{"formula": "H-modified Si(100) (3.4 H atoms/nm² added to the clean p(2×2) buckled-dimer surface)", "case": "recoil ejection of H from the surface, T = 0 K, cell area A = 1.18 nm², outward recoil ⊥ surface, outermost H bound to 1 surface Si", "xc": "DFT (r2SCAN)", "pre-recoil H–Si bond distance between the kicked species and the surface [Å]": 1.49, "Bader partial charge on the recoil hydrogen atom before it is kicked [e]": -0.61}